DFT results

Calculations on Tc incorporated on the Zr sublattice in monoclinic ZrO$_{2}$ (charge 0, spin 3/2, about C1 symmetry, nucleus: O with 1 Tc at 2.12 Å and 3 Zr at 2.16 to 2.29 Å, 2.12 Å from the atom with the most spin) with HSE06 yield a ¹⁷O principal hyperfine coupling constant (smallest in magnitude) of 0.45 MHz, an intermediate-magnitude principal value of the ¹⁷O hyperfine tensor of -4.71 MHz, a largest-magnitude principal value of the ¹⁷O hyperfine tensor of -5.68 MHz and a core-polarisation term of the isotropic ¹⁷O HFCC of 1.61 MHz.
Calculations on Ti incorporated on the Hf sublattice paired with Zr incorporated on the Hf sublattice in orthorhombic HfO$_{2}$ (Pca2$_{1}$) (charge -2, spin 1, about C1 symmetry, nucleus: O with 1 Zr at 2.03 Å, 1 Hf at 2.04 Å and 1 Ti at 2.15 Å, 2.15 Å from the atom with the most spin) with HSE06 (remark: the electron may be partly the host's own) yield a ¹⁷O principal hyperfine coupling constant (smallest in magnitude) of 3.27 MHz, an intermediate-magnitude principal value of the ¹⁷O hyperfine tensor of 3.85 MHz, a largest-magnitude principal value of the ¹⁷O hyperfine tensor of 4.28 MHz and a core-polarisation term of the isotropic ¹⁷O HFCC of -0.29 MHz.